{"formula": "AlGaInP3", "sg": "Pm, #6", "case": "Ge atom occupying a Ga lattice site (site 1 of 2), 1-in-4 replacement", "xc": "HSE06", "computed electronic gap between occupied and empty levels [eV]": 0.000}
{"formula": "Zr2FeAgF11", "sg": "C2/m, #12", "case": "Lu atom occupying a Zr lattice site, 1-in-4 replacement", "xc": "PBEsol", "computed electronic gap between occupied and empty levels [eV]": 0.000}